DFT results

GGA-PBEsol predicts that VHfSi2O7 [#5] (at 1.5 GPa) has a net magnetic moment μ of 0.27 Bohr magnetons per atom. GGA-PBEsol gives NiLi2O2 [#166] (remark: without LO-TO splitting) an ω_max(Γ) of 563 1/cm. r²SCAN predicts that Mn5Fe [Cmmm] (remark: doubtful) has a mean atomic volume of 13.0 Å³ per atom. OFR2 gives TiZrSe3Te [#156] (remark: doubtful: it includes the strain energy of another functional's geometry) an E_form of -1.24 eV atom⁻¹.